We ran RPBE on 6-atom Pd nucleus on a Ru(0001) substrate (most stable cluster geometry obtained, surface reaction not included) (remark: the same calculation in r2SCAN+rVV10 missed its lab check; a larger cell may hold a lower, longer shape) and found that its E_b/n relative to isolated adatoms (positive = attractive) is 0.22 eV, its detachment energy of one atom to an isolated adatom is 0.38 eV, its binding energy per atom relative to free atoms (positive = bound) is 3.29 eV, its E_frag (4 + 2 atoms, fragments adsorbed) is 0.57 eV and its E_frag (3 + 3 atoms, fragments adsorbed) is 0.54 eV.
We ran GGA-PBEsol on a 3-atom Sb cluster on Si(111), with one CH3 on each top Si atom (lowest form found, unreacted with the surface) (remark: the same calculation in r2SCAN+rVV10 missed its lab check; may include a change of the surface itself) and found that its E_b/n relative to isolated adatoms (positive = attractive) is 2.03 eV, its detachment energy of one atom to an isolated adatom is 2.62 eV and its binding energy per atom relative to free atoms (positive = bound) is 2.08 eV.